Al₃InSe₄ (Pm-3m), -0.8% uniaxial strain parallel to [110] by PET-MAD-S 1.6 (machine-learned potential) => strain energy per atom 0.355 meV/atom, stress along the uniaxial loading direction (positive for tension) -0.606 GPa
β-hafnium molybdate (C2/c), -3% uniaxial strain parallel to [100] by r²SCAN => strain energy per atom 3.576 meV/atom, stress along the uniaxial loading direction (positive for tension) -2.806 GPa
BaSrAgBi (F-43m), +1.5% biaxial strain in the (111) plane by GGA-PBEsol => strain energy per atom 2.860 meV/atom, mean in-plane normal stress in the tension-positive convention 0.904 GPa
CoAsO₄ (C2/m), ε_biax = -2.4% in the (100) plane by rVV10 => strain energy per atom 18.45 meV/atom, mean in-plane normal stress in the tension-positive convention -11.91 GPa
AlBN₂ (P3m1), +6.75% [11-20]/[1-100] shear strain by CHGNet 0.3.0 (machine-learned potential) => strain energy per atom -22.28 meV/atom, shear stress component -7.410 GPa
AgAuAl2O4 (P-6m2), +2% uniaxial strain along [0001] by r²SCAN => strain energy per atom 6.167 meV/atom, stress along the uniaxial loading direction (positive for tension) 8.969 GPa
rutile GeO2 (P42/mnm), +1% uniaxial strain along [110] by r2SCAN-L => strain energy per atom 1.006 meV/atom, stress along the uniaxial loading direction (positive for tension) 4.008 GPa
Ag₂O₃ (silver(III) oxide) (Fdd2), +3% uniaxial strain parallel to [001] by AM05 => strain energy per atom 0.795 meV/atom, stress along the uniaxial loading direction (positive for tension) 0.890 GPa
MoSSe (Cm), +2.25% biaxial strain in the (100) plane, other dimensions held by GFN1-xTB (tight binding) (remark: doubtful: it relaxed to a cell whose proportions differ from the given one's by over 8%) => strain energy per atom 10.08 meV/atom, mean in-plane normal stress in the tension-positive convention 3.650 GPa
GaAl₃N₄ (R-3m), +1.5% [1-100] uniaxial strain, lateral dimensions fixed by GGA-PBEsol => strain energy per atom 3.301 meV/atom, stress along the uniaxial loading direction (positive for tension) 8.349 GPa
MgO2 (Pa-3), -1.5% biaxial strain in the (001) plane by LAK => strain energy per atom 4.873 meV/atom, mean in-plane normal stress in the tension-positive convention -5.018 GPa
AlSiCN (P3m1), -1.6% uniaxial strain along [11-20] by AM05 => strain energy per atom 3.462 meV/atom, stress along the uniaxial loading direction (positive for tension) -6.591 GPa